First-principles data

At the GGA-PBEsol level, tetragonal (P42/nmc) HfO2 with Al on 9.38% of the cation sites and P on 9.38% of the cation sites (stress-free, one quasi-random Hf26Al3P3O64 cell) (remark: the same calculation in r2SCAN+rVV10 missed its lab check; the tetragonal cell is distorted, and is tetragonal only on average) shows a relative energy with respect to the monoclinic phase of 16.2 meV per formula unit.
At the ωB97M-V//ωB97X-D3(BJ) level, the vapor-phase conversion of Pt(CH3)2(CO) into Pt(CH3)2(NH2)2(CO) via N2H4 oxidative addition (remark: this method missed its lab check on activation energies; spin-contaminated) shows an activation enthalpy at 298 K relative to the separated reactants on the singlet surface of 141.2 kJ/mol.